Computed values

Task: estimate the r²SCAN result for GaFeMnTa (F-43m).
Answer: states at the Fermi level per eV per atom of its element (Ta 5d) 0.35, states at the Fermi level per eV per atom of its element (Mn 3d) 0.25, states at the Fermi level per eV per atom of its element (Fe 3d) 0.37, states at the Fermi level per eV per atom of its element (Ga 4s) 0.012 and states at the Fermi level per eV per atom of its element (Ga 4p) 0.12

Task: estimate the r²SCAN result for V3GaAl (C2/m).
Answer: states at the Fermi level per eV per atom of its element (V 3d) 0.83, states at the Fermi level per eV per atom of its element (Ga 4s) 0.015, states at the Fermi level per eV per atom of its element (Ga 4p) 0.12 and states at the Fermi level per eV per atom of its element (Al 3p) 0.12